Calculated properties

crystal & case & functional & remark & result \\
\hline
isolated slab with 6 metal-atom layers built from bulk ferroelectric Pca21 Hf$_{0.5}$Zr$_{0.5}$O$_{2}$ in the (100) orientation & polar axis c, Hf and Zr in alternate planes, with 1 × (O added as a peroxide) on each face per 26 Å² cell & HSE06 on r²SCAN+rVV10 geometries & not checked against measurements & surface energy (mean of both faces, relative to the crystal and free O2 at 0 K) 1.6 J/m2; E$_{form}$ from bulk monoclinic P21/c and free molecular O$_{2}$ at 0 K 491.8 meV per cation; E$_{rel}$ of the parent crystal (reference: bulk monoclinic P21/c) 66.5 meV per cation; oxygen adsorption energy E$_{ads}$ per adatom in the peroxo configuration, with respect to the clean film and O$_{2}$ (exothermic if negative) 0.246 eV; E$_{vac}$(P+ face) − E$_{vac}$(P− face) -0.19 eV; Δ(E$_{vac}$ − E$_{VBM}$) relative to the bare film (bulk VBM, mean of the two faces) -0.13 eV \\
vacuum-separated HfO$_{2}$ (111) slab containing 5 cation layers and constructed from the monoclinic structure (space group P21/c) & at +1.5% biaxial strain, bare & r²SCAN on r²SCAN+rVV10 geometries & not checked against measurements & surface energy (mean of both faces, relative to the equally strained crystal) 1.5 J/m2; energy relative to the unstrained bulk monoclinic (P21/c) phase 492.8 meV per cation; excess energy of the equally strained parent bulk over the zero-strain bulk monoclinic polymorph (P21/c) 9.9 meV per cation; magnitude of the vacuum potential step across the slab 0.00 eV \\
a free-standing (111) film of 5 cation layers cut from monoclinic (P21/c) ZrO2 & with 1 H2O taken up on each face per 49 Å² cell & r²SCAN+rVV10 & this method missed its lab check & surface energy (mean of both faces, relative to the crystal and free H2O at 0 K) 1.0 J/m2; adsorption energy per H$_{2}$O relative to the bare film (negative if favorable) -1.726 eV \\